DFT results

- c-Si, complex of a hydrogen interstitial defect and antimony at a substitutional site, charge 0, C3v symmetry, local vibrational mode: the 2nd highest of 2, a bend or wag of H across its bond to Si, 2-fold degenerate: r²SCAN deuterium isotopic shift Δν in the harmonic approximation (D substituted for the defect H) -227.8 1/cm, harmonic frequency ratio r = ω(H)/ω(D) for deuterium substitution of the defect's hydrogen 1.395
- MoCl5 on clean CoSi2(111) with a Si-Co-Si trilayer termination, molecular adsorbate, areal density 0.91 nm⁻²: r²SCAN+rVV10 (remark: at best metastable, as a reacted form is lower in r2SCAN+rVV10) shortest adsorbate–surface Mo–Co distance 2.83 Å, shortest adsorbate–surface Mo–Si distance 2.62 Å, shortest adsorbate–surface Cl–Si distance 2.23 Å, shortest adsorbate–surface Cl–Co distance 2.43 Å, largest Mo-Cl bond length change, adsorbed minus free molecule 0.300 Å
- wurtzite AlN, complex of a missing nitrogen atom and a boron dopant on an aluminum site, charge +3, atom: B with 3 N at 1.52 to 1.53 Å, part of the defect: PBEsol ΔSCF on r²SCAN geometries (remark: such values missed their lab check, which had only other elements) B 1s core-level binding energy shift relative to substitutional B on the Al site in charge state 0 1.27 eV
- Os [P63/mmc], H–vacancy complex: PBEsol on rescaled r²SCAN geometries (remark: not checked against measurements) log₁₀ cv for 50% H trapping at 100 °C (cv in vacancies per host atom) -12.8, log₁₀ cv for 50% H trapping at 400 °C (cv in vacancies per host atom) -7.2, log₁₀ cv for 50% H trapping at 800 °C (cv in vacancies per host atom) -4.6
- β-Si3N4(0001) with mixed OH/NH termination (6.0 and 6.0 groups per nm², respectively), reaction O-H* + Ru(EtCp)2 → O-Ru(EtCp)* + EtCpH (Ru(EtCp)2 = bis(ethylcyclopentadienyl)ruthenium) at a full inhibitor layer of bis(dimethylamino)dimethylsilane (bound by SiMe2(NMe2)2 + H* → SiC4H12N* + C2H7N; 2.0 per nm²), less one molecule per cell,, 1.50 nm² slab cell, gas phase at 10 Pa: transition-state theory on optB88-vdW//r²SCAN+rVV10 (remark: not checked against measurements; from a constrained structure, not a true saddle; the slab has a lower form; with estimated vibrations) log10(net TOF / s⁻¹) at 150 °C, without competing reactions -13.2, log10(net TOF / s⁻¹) at 250 °C, without competing reactions -8.4, log10(net TOF / s⁻¹) at 350 °C, without competing reactions -6.3
- SrNi2P2 [I4/mmm], structure optimized with r2SCAN: LAK + Boltzmann transport with a constant mean free path (remark: the same calculation in r2SCAN missed its lab check; a component's sign depends on the scattering that is assumed; so anisotropic that a polycrystal's value can lie far from the mean) ordinary low-field Hall coefficient RH for B ∥ a at 295 K (negative for electrons) 0.002 ×10⁻¹⁰ m³/C, ordinary weak-field Hall coefficient at 295 K with the field along the c axis (negative for electron-like carriers) 0.363 ×10⁻¹⁰ m³/C, 295 K ordinary Hall coeff. (low field, avg. over directions, − for electrons, + for holes) 0.123 ×10⁻¹⁰ m³/C
- clean Ru(0001) surface, reaction Hf(NMe2)4 → C8H23HfN4* + H* (by C-H scission; Hf(NMe2)4 = tetrakis(dimethylamido)hafnium) at a full inhibitor layer of hexamethyldisilazane (bound by SiMe3(NHSiMe3) → Si2C6H18N* + ½ H2; 1.9 per nm²), 1.57 nm² slab cell, gas phase at 10 Pa: transition-state theory on r²SCAN+rVV10 (remark: not checked against measurements; assumes that the H is carried off; other bonds change too; with estimated vibrations) log10(net TOF / s⁻¹) at 150 °C, without competing reactions -4.0, log10(net TOF / s⁻¹) at 250 °C, without competing reactions -4.5, log10(net TOF / s⁻¹) at 350 °C, without competing reactions -4.8
- B4 ZnO, zirconium dopant on a zinc site, each chemical potential set to the energy per atom of the pure element: HSE06 (remark: a hybrid suits this metal reservoir poorly; not checked against measurements) formation energy with the Fermi level at midgap -5.40 eV, thermodynamically stable charge state at EF = E_VBM + Eg/2 2 e, formation energy E_f of the defect with charge +2 for a Fermi level at the top of the valence band -7.95 eV